DFT results

Cl12Fe3Na in R3c, rhombohedral by r2SCAN+U+rVV10 => Fe–Cl nearest-neighbor distance 2.16 angstrom, Na–Cl nearest-neighbor distance 2.75 angstrom
Ba2F8PuTl in I-4m2, tetragonal by r²SCAN => Pu–F nearest-neighbor distance 2.42 angstrom, Ba–F nearest-neighbor distance 2.67 angstrom, Tl–F nearest-neighbor distance 2.79 angstrom
Ga3Lu5 in P63/mcm, hexagonal by r²SCAN => Lu–Ga nearest-neighbor distance 2.92 angstrom
BMgPd3 in Cm, monoclinic by r²SCAN => Pd–B nearest-neighbor distance 2.05 angstrom, Mg–Pd nearest-neighbor distance 2.61 angstrom
CaMnN2 in Pnma, orthorhombic by r²SCAN => Mn–N nearest-neighbor distance 1.68 angstrom, Ca–N nearest-neighbor distance 2.47 angstrom
AlCa2Cu7 in P-4m2, tetragonal by r²SCAN => d_NN(Cu–Cu) 2.40 angstrom, Cu–Al nearest-neighbor distance 2.47 angstrom, Ca–Cu nearest-neighbor distance 3.01 angstrom
Ag2Ca3Pd in Cmmm, orthorhombic by r²SCAN => Ca–Pd nearest-neighbor distance 3.07 angstrom, Ca–Ag nearest-neighbor distance 3.11 angstrom
Ni3PtRh3 in R-3, rhombohedral by r²SCAN => d_NN(Ni–Ni) 2.55 angstrom, Ni–Rh nearest-neighbor distance 2.57 angstrom, Ni–Pt nearest-neighbor distance 2.58 angstrom
Ba2Ge3SnZn4 in P-4m2, tetragonal by r²SCAN => Zn–Ge nearest-neighbor distance 2.54 angstrom, Zn–Sn nearest-neighbor distance 2.74 angstrom, Ba–Zn nearest-neighbor distance 3.44 angstrom
Ge2IrSc3Y3 in Amm2, orthorhombic by r²SCAN => Sc–Ir nearest-neighbor distance 2.74 angstrom, Sc–Ge nearest-neighbor distance 2.91 angstrom, Y–Ir nearest-neighbor distance 2.99 angstrom, Y–Ge nearest-neighbor distance 3.07 angstrom
Ba6IrP2I3 in C2/m by r2SCAN+rVV10 => Ba–Ir nearest-neighbor distance 3.07 angstrom, Ba–P nearest-neighbor distance 3.17 angstrom, Ba–I nearest-neighbor distance 3.64 angstrom
PdPtCu2 in R3m by r²SCAN => Pd–Cu nearest-neighbor distance 2.62 angstrom, Pt–Cu nearest-neighbor distance 2.65 angstrom